DFT results

crystal & space group & case & functional & result \\
\hline
α-Zr & P6₃/mmc & - & r2SCAN & lowest zone-centre optic mode frequency (negative when imaginary) 88.29 1/cm \\
HfSnO₄ & R3̄m & at a pressure of 5 GPa & PBEsol & lowest zone-centre optic mode frequency (negative when imaginary) 116.3 1/cm; average high-frequency dielectric constant 5.340; mean long-wavelength refractive index 2.311; refractive index difference n_e − n_o -0.051 \\